Computed values

zinc telluride in P6422, Cu(i) center
functional: a hydrogen-like model (on r2SCAN+rVV10's band mass)
remark: a hydrogen-like estimate
EC − ED: 0.01 eV
distance of the deepest charge transition level from the closer band edge: 0.01 eV

ordered Mg0.5Zn0.5Te in P-4m2, Si(Te) center
functional: r2SCAN+rVV10, against HSE06's band edges
EC − ED: 2.12 eV
acceptor transition level relative to the valence band maximum: 1.00 eV
distance of the deepest charge transition level from the closer band edge: 1.00 eV

LiNbO3-type lithium tantalate, Ti(Ta) center
functional: r2SCAN, against HSE06's band edges
EC − ED: 4.22 eV
acceptor transition level relative to the valence band maximum: 1.16 eV
distance of the deepest charge transition level from the closer band edge: 1.16 eV

BeSnAsP in Cc, Sb(Sn) center
functional: r2SCAN, against HSE06's band edges
EC − ED: 0.23 eV
distance of the deepest charge transition level from the closer band edge: 0.23 eV
defect emission peak energy: 1.08 eV
classical energy barrier to non-radiative capture at the defect: 3.21 eV

InSiAs in Imm2, interstitial Cu
functional: a hydrogen-like model (on r2SCAN+rVV10's band mass)
remark: a hydrogen-like estimate
EC − ED: 0.02 eV
distance of the deepest charge transition level from the closer band edge: 0.02 eV

Bi4SiSe7 in P-3m1, interstitial Zn
functional: a hydrogen-like model (on r2SCAN+rVV10's band mass)
remark: a hydrogen-like estimate
EC − ED: 0.00 eV
distance of the deepest charge transition level from the closer band edge: 0.00 eV

β-silicon triboride, Ru(Si) center
functional: r2SCAN, against HSE06's band edges
EC − ED: 1.76 eV
acceptor transition level relative to the valence band maximum: 2.14 eV
distance of the deepest charge transition level from the closer band edge: 0.42 eV

ordered Sn0.75Ge0.25O2 in Immm, F(O) center
functional: a hydrogen-like model (on r2SCAN's band mass)
remark: a hydrogen-like estimate
EC − ED: 0.02 eV
distance of the deepest charge transition level from the closer band edge: 0.02 eV